Simulation summary

TaPtSe$_{4}$ [P2/m] / LDA / electronic DOS in a window of about ±0.2 eV centered on the Fermi energy: 0.547 states/eV per atom
TiSi [Cmmm] / WC / electronic DOS in a window of about ±0.2 eV centered on the Fermi energy: 0.542 states/eV per atom / mean Fermi velocity ⟨v$_{F}$⟩: 4.388 10⁵ m/s
Si$_{4}$CSn$_{3}$ [Pm], at 2 GPa / LDA (remark: doubtful: the k-mesh, or the interpolation on it, may be too coarse) / electronic DOS in a window of about ±0.2 eV centered on the Fermi energy: 0.213 states/eV per atom
In$_{3}$AlN$_{2}$P$_{2}$ [P3m1], on the lattice of Ga3AlN2P2 / PBEsol / electronic DOS in a window of about ±0.2 eV centered on the Fermi energy: 0.085 states/eV per atom